Within DFT (r2SCAN), LuZnAsO (R-3m) is found to have a magnetic moment of 0.00 μB per atom. Within r²SCAN+rVV10, Li5Pt2 (#72) is found to have a magnetic moment of 0.00 μB per atom. Within DFT (r2SCAN), BaRh4Sn12 (#204) is found to have a magnetic moment of 0.00 μB per atom. Within r²SCAN+rVV10, NNbS (#11) is found to have a magnetic moment of 0.00 μB per atom. Within r²SCAN+D4, Br4SeW (#79) is found to have a magnetic moment of 0.00 μB per atom. Within DFT (r2SCAN), thallium tetracyanoborate (#119) is found to have a magnetic moment of 0.00 μB per atom. KNbO6W (#1) was studied in DFT (r2SCAN), where its magnetic moment equals 0.00 μB per atom. PbTiF6 (R-3m) was studied in DFT (r2SCAN), where its magnetic moment equals 0.00 μB per atom.